Simulation summary

Formula; System; Method; Remark; Result
methylated amorphous SiO2 (a model of SiOCH), with 2.8 Si-CH3 and 1.4 OH per nm²; inhibitor layer of butanoic acid (bound by nPrCOOH + OH* → C4H7O2* + H2O), 1.45 nm² cell; HSE06-D3(BJ)//r2SCAN+rVV10; "r2SCAN+rVV10 missed its lab check on layers' densities and losses; another form might fill its gaps; one patch of a glass that a learned potential made; the slab may have a lower form"; areal density at saturation (limit: no sites left, or further molecules bound more than 0.6 eV less strongly than the first) 0.7 molecules per nm²
Sc vacancy on Al-terminated L12 Al3Sc(210); unreconstructed surface, lowest-energy termination; r²SCAN; "not checked against measurements; its lowest form is Al vacancy plus Sc vacancy plus Al adatom; a lower form of the defect may exist; this ideal face wouldn't be stable in equilibrium"; "Vineyard attempt frequency along [001] 470 THz; magnitude of the imaginary frequency at the saddle point, along [001] 1.9 THz"
amorphous In-Zn-O (In:Zn = 1:1) containing one interstitial O₂ molecule; at a site beside a void where it rests at charge 0 as a triplet O2 molecule, with O bonded to Zn at 2.39 Å, and O bonded to Zn at 2.46 Å, Fermi level at the conduction band minimum, against O2 gas; HSE06 (relaxed in HSE06); "a learned potential made the glass; not checked against measurements, and a related check on crystals missed; without dispersion; one site in one model"; "charged-state formation energy (q = 0) 1.42 eV; charged-state formation energy (q = -1) 0.78 eV"
CH₃CCHCCH* → CH₂CCHCCH* + H* on Al/Co-terminated CoAl(110); -; rev-vdW-DF2; this method missed its lab check; activation barrier relative to the adsorbed reactant 0.72 eV